DFT results

AgInSiSe4 in I-4 was studied in r2SCAN+rVV10, where its magnetic moment equals 0.0 μB/atom.

Within optB86b-vdW, HgAsP in P3m1, No. 156 is found to have a magnetic moment of 0.0 μB/atom.

Within r2SCAN+rVV10, LaRhSi in P2<sub>1</sub>3, No. 198 is found to have a magnetic moment of 0.0 μB/atom.

Hf<sub>4</sub>IrTl in P4/mmm, No. 123 was studied in vdW-DF-cx, where its magnetic moment equals 0.0 μB/atom.

Within r2SCAN meta-GGA, ScNbGe in P4/nmm, No. 129 (remark: the magnetic order is undecided) is found to have a magnetic moment of 0.2 μB/atom.

β-lead dioxide in P4<sub>2</sub>/mnm, No. 136 was studied in r2SCAN meta-GGA, where its magnetic moment equals 0.0 μB/atom.

AuGaO<sub>2</sub> in P6<sub>3</sub>/mmc, No. 194 was studied in r2SCAN meta-GGA, where its magnetic moment equals 0.0 μB/atom.

BaV<sub>3</sub>O<sub>8</sub> in P2<sub>1</sub>/m, No. 11 was studied in r2SCAN+U, where its magnetic moment equals 0.0 μB/atom.

Zr2Nb2Rh in I4/mmm was studied in DFT (PBEsol), where its magnetic moment equals 0.0 μB/atom.

Within rev-vdW-DF2, Ge<sub>2</sub>Te<sub>3</sub> in R-3, No. 148 is found to have a magnetic moment of 0.0 μB/atom.

Within r2SCAN+rVV10, CaNdAlO4 in Cmcm (remark: 4f moments left out) is found to have a magnetic moment of 0.0 μB/atom.

KBa<sub>2</sub>Bi<sub>2</sub>O<sub>7</sub> in I4mm, No. 107 was studied in r2SCAN+rVV10, where its magnetic moment equals 0.0 μB/atom.